At the ωB97X-D3(BJ) level, gaseous Al(SiMe3)Cl2⁺ (doublet, cation of: dichloro(trimethylsilyl)aluminium) shows an Al–Si distance of 2.507 Å, a r(Al-Cl) (center to ligand) of 2.044 Å, a Cl–Al–Cl valence angle of 135 °, a smallest Cl–Al–Si bond angle of 112 ° and a ∠(Cl–Al–Si)_max of 113 °.
At the ωB97X-D3(BJ) level, gas-phase silyl group transfer between AlH(CH3)2 and Si2H6 producing Al(SiH3)(CH3)2 and SiH4 shows a new Al–Si bond length in the first product of 2.45 Å, a Mayer bond order of the new Al-Si bond in the first product of 0.90, a charge on Al in the first product from Hirshfeld population analysis of 0.51 e, a Si-H distance (new bond, second product) of 1.48 Å, a Mayer bond order of the new Si-H bond in the second product of 0.96 and a Si Hirshfeld charge (product 2) of 0.29 e.